Crystal, Space group, System, Functional, Remark, Result
F in place of N at the 180° domain wall on (21-30) in wurtzite GaN, -, "an IDB* with a kink every 2½ cells, whose step moves those kinks, charge +2, one defect per 87 Å² of wall", r²SCAN+rVV10, not checked against measurements, "ΔE‡ for motion of the undefected domain wall, same area of wall 1.138 eV"
"NH2/H-terminated Si(100)-(2×1) (one of each per dimer, all NH2 on the same side of the dimer row)", -, "intact adsorbed SiF4, surface coverage 0.85 nm⁻²", r²SCAN on r²SCAN+rVV10 geometries, -, "vacuum level (VL) shift due to the adsorbate, referenced to the adsorbate-free surface 0.59 eV"
"aminated monoclinic HfO2(001), with 3.8 bridging NH2 and 3.8 bridging OH per nm²", -, "surface Hf atom (bonded to 5 O, and to O of the adsorbate; 1.2 Å below the adsorbate-free surface's top heavy atom) beside reacted O3 (split into HO2 (with H from the slab, on Hf) and H2NO (with NH2 from the slab, with no bond to the surface)), coverage 0.95 per nm²", r²SCAN ΔSCF on r²SCAN+rVV10 geometries, "its lab check passed, but had no case like this; the surface is metastable, as it has a lower form; its calibration, in a metal, may not carry over; other products may be lower; less sure for a transition metal in a compound", binding energy E_b of the hafnium 4f7/2 level with respect to the vacuum level of the surface without adsorbates (calibrated to one measured line) 20.66 eV
Pt (platinum), No. 225, "non-close-packed step running along [11-2] on the (111) surface, no reconstruction, monolayer-high, from the (132) vicinal surface with 5.5 Å wide terraces", LDA on rescaled PBEsol geometries, the same calculation in r2SCAN+rVV10 missed its lab check, ledge formation energy per edge repeat unit 949 meV; E_step per unit length 198.6 meV/Å